DFT results

r2SCAN+rVV10 predicts that a (010) slab of AuNi3Sn3 (Cm, no. 8) (slab thickness = 4.0 Å) has a density of states within about 0.2 eV of the Fermi energy of 0.917 states/eV per atom. HSE06+D3(BJ) predicts that the neutral oxygen interstitial (O_i) in CaCdI4 (C2/m, no. 12) (36 atoms per supercell, pure elements as reference) (remark: doubtful: it includes the strain energy of another functional's geometry) has a formation enthalpy of -0.29 eV.